With r2SCAN+rVV10, we obtain for S4 W1 Zn1 (I-4, #82) (remark: the crystal is unstable) an exothermicity of the O2 uptake reaction of 5.38 eV per molecule.
With r2SCAN+rVV10, we obtain for Hf2 O6 Te1 (P2_1/c, #14) a volume per atom of 12.5 A^3/atom.
Calculations on Cs2 O1 (Fm-3m, #225) with HSE06 yield a calculated E_g of 2.82 eV. In experiments on Cs2 O1 (R-3m), the band gap is 2.0 eV.
With r2SCAN+rVV10, we obtain for La2 Pd1 S5 (Pnma, #62) (no spin) a calculated density of 4.89 g/cm^3 and a cohesive energy of 5.11 eV atom⁻¹.
With r2SCAN+rVV10, we obtain for Bi2 Mn3 Si1 (P-1, #2) a formation energy of -0.15 eV atom⁻¹.
With r2SCAN+rVV10, we obtain for F4 Ga1 H1 (P2_1/m, #11) a volume per atom of 11.2 A^3/atom.
Calculations on Mn2Te2Se (C2/m) with r2SCAN+rVV10 yield a formation energy of -0.56 eV atom⁻¹.
With r2SCAN, we obtain for Co4 Ge1 (I4/m, #87) an elastic shear modulus of 74 GPa and a Young modulus of 194 GPa.